- Ir (Fm-3m), Be on Ir's site at the top of the slip by 1/6[11-2] on (111): r2SCAN meta-GGA net atomic charge of Be from Bader analysis, site nearest the fault plane 1.61 e, shortest interatomic distance from Be at the site adjacent to the fault plane (closest site) 2.6 Å, Bader charge on Be in the bulk-like region far from the fault 1.63 e, d$_{NN}$(Be) far from the fault 2.68 Å, defect relaxation volume away from the fault, in the bulk-like region -3.7 Å³
- wurtzite BeO (P63mc), vacancy of O, charge 0, atom: Be with 3 O at 1.65 to 1.66 Å, 1.6 Å from the defect: r2SCAN meta-GGA (remark: leaves out electrons in basins with no nucleus) QTAIM atomic charge of Be in the ground state 1.63 e, Δq$_{Bader}$(Be) relative to the pristine bulk -0.09 e